Within r²SCAN+rVV10, CaCdSnGeTe4 (Pmmm) is found to have a net magnetization of 0.00 μB per atom.
Within r²SCAN+rVV10, Ni3CuCd4Zn4 (Pm) is found to have a net magnetization of 0.00 μB per atom.
trigonal Nb33B6N14 (P321) was studied in r2SCAN, where its net magnetization equals 0.00 μB per atom.
CoGaGe2 (Cmcm) was studied in r2SCAN, where its net magnetization equals 0.00 μB per atom.
wolframite-type InVO4 (P2/c) was studied in PBEsol, where its net magnetization equals 0.00 μB per atom.
Within r²SCAN+U, CrTiSiO5 (C2/c) is found to have a net magnetization of 0.00 μB per atom.
Within r2SCAN, tetragonal ZrB8 (I4/mmm) (remark: the magnetic order is undecided) is found to have a net magnetization of 0.02 μB per atom.
Within r2SCAN, tetragonal ZnHfMoO6 (I41/amd) is found to have a net magnetization of 0.00 μB per atom.
orthorhombic NiS2 (Pnnm) was studied in r²SCAN+rVV10, where its net magnetization equals 0.00 μB per atom.
Within r2SCAN, cubic Zn2GeO3 (Fm-3c) is found to have a net magnetization of 0.00 μB per atom.
orthorhombic Na3CrO4 (Pnma) was studied in r²SCAN+U (remark: the magnetic order is undecided), where its net magnetization equals 0.12 μB per atom.
trigonal Cs2ZnSn (P3121) was studied in r2SCAN, where its net magnetization equals 0.00 μB per atom.